r2SCAN meta-GGA run on PrSi2 [I41/amd] finished: absorptive part of the interband relative permittivity at 0.5 eV = 71, absorptive part of the interband relative permittivity at 0.75 eV = 43, absorptive part of the interband relative permittivity at 1 eV = 32, absorptive part of the interband relative permittivity at 1.25 eV = 25, absorptive part of the interband relative permittivity at 1.5 eV = 25, absorptive part of the interband relative permittivity at 2 eV = 20